Computed values

## In-Ga-Zn oxide (amorphous, 2:1:3 metal atomic ratio), In atom (bonded to 6 O at 2.12 to 2.51 Å), defect-free, quenched sample 2
r2SCAN results
remark: such values missed their lab check, which had only other elements; a learned potential made the glass
quadrupole coupling constant C_Q of ¹¹⁵In: 211 MHz
electric-field-gradient (EFG) asymmetry η: 0.34

## gas-phase ion-pair formation e⁻ + HfF(NMe2) → HfF⁺ + NMe2⁻ + e⁻
B2GP-PLYP-D3(BJ)//ωB97X-D3(BJ) results
remark: not checked against measurements
thermodynamic threshold energy at 0 K: 10.71 eV

## MgPt5As in P4/mmm, r2SCAN structure
r²SCAN + Boltzmann transport with a constant mean free path results
remark: not checked against measurements
three-axis-averaged transverse orbital Δρ/ρ(0) at Bℓ = 100 T nm (ℓ the mean free path): 1.4 %
three-axis-averaged transverse orbital Δρ/ρ(0) at Bℓ = 1000 T nm (ℓ the mean free path): 31 %
orbital Δρ/ρ (B ∥ I, three-axis average, Bℓ = 100 T nm): 0.44 %
orbital Δρ/ρ (B ∥ I, three-axis average, Bℓ = 1000 T nm): 12 %

## diffusion of the Sc vacancy along the coincidence interface of Al3Sc(111) with two sheets of graphene, matched at 3:16 surface cells, rotated by 30°, graphene strained by 1.8% and 1.8%
r²SCAN+rVV10 results
remark: the same calculation in r2SCAN missed its lab check; an idealized interface
ΔE_seg (reference: same defect in bulk Al3Sc, negative = segregation favored): 0.00 eV